Calculated properties

hybrid DFT (HSE06) predicts that a Si dangling bond (backed by three Si, a centre of the Pb family) near the interface of nitrided SiO2 on Si(110) (0.8 Å into the Si from interface 1, Fermi level at the VBM of Si, against H2 molecules) (remark: one site in one model; not checked against measurements) has a formation energy from the H-passivated site (charge +1) of 1.05 eV, a formation energy from the H-passivated site (charge 0) of 1.15 eV and a formation energy from the H-passivated site (charge -1) of 2.12 eV.